DFT results

Within PBEsol, GaAl<sub>3</sub>P<sub>3</sub>Sb (Cm) (-1% uniaxial strain parallel to [010]) is found to have a lowest zone-centre optic mode frequency (negative when imaginary) of 53.32 1/cm.

dolomite-type BaB<sub>2</sub>TiO<sub>6</sub> was studied in HSE06, where its theoretical direct gap E<sub>g</sub>,dir equals 4.357 eV.

Within PET-OMat-S (machine-learned potential), Ca<sub>4</sub>Pd<sub>4</sub>ZnHg (C2/m) is found to have a K<sub>0</sub> of 60 GPa.

AgNb<sub>2</sub>B<sub>6</sub> (P6/mmm) was studied in vdW-DF3-opt1, where its density of states N(E) averaged over approximately E<sub>F</sub> ± 0.2 eV equals 0.332 states/eV per atom.

Co<sub>7</sub>Ag (Fm-3m) was studied in EAM (force field) (remark: without LO-TO splitting), where its ω<sub>max</sub>(Γ) equals 306 1/cm.

Within r2SCAN+SOC, ordered Hg<sub>0.2</sub>Zn<sub>0.8</sub>S (I-4) is found to have a cell volume per atom of 20.6 Å³ per atom.

Within PBEsol+DMFT, half-Heusler NbIrGe (-3% uniaxial strain parallel to [111]) is found to have a long-time d-shell moment in the paramagnet (maximum over sites) of 0.000 μ_B and a maximum instantaneous local moment of a d shell of 1.680 μ_B.

TaVWRu (P4mm) was studied in MACE-MPA-0 (machine-learned potential), where its lowest zone-centre optic mode frequency (negative when imaginary) equals 122.9 1/cm.